Computed values

Within r2SCAN+rVV10, the etch step (*O)Si(OH)3 + H2O(g) → *OH + Si(OH)4(g) (H2O breaking the last Si-O back bond; once the site has reacted with 1 H2O) on α-quartz SiO2(0001) slab at a geminal hydroxyl coverage of 9.7 OH/nm² (lateral cell size: 1.44 nm²) (remark: this method missed its lab check on barriers; a better way to the gas may need less; a higher saddle may lie on the way) is found to have an overall barrier (largest rise from any state to a later one, desorption included) of 1.84 eV.